Calculated properties

GaN in F4̄3m, under uniaxial tension along [110], all other stress components relaxed
functional: DFT-r2SCAN
length of the most stretched Ga–N bond at 27.5% tensile strain: 2.181 Å
length of the most stretched Ga–N bond at 30% tensile strain: 2.206 Å
length of the most stretched Ga–N bond at 32.5% tensile strain: 2.203 Å